DFT results

As1 O6 P1 Sc2 in R3m, No. 160 | DD-RSH-CAM | calculated direct gap Eg,dir 6.315 eV
Ir1 Ni3 in C2/m, No. 12 | rMS-RPBEl | net spin moment 0.6 μ_B/atom
Fr1 Hg1 Li1 S2 in I-4m2, No. 119 | r²SCAN | E_f -1.0 eV/atom
LaRuVSi2 in I-4m2 | PBEsol (remark: without LO-TO splitting) | highest-frequency Γ mode without LO–TO splitting 386 cm^-1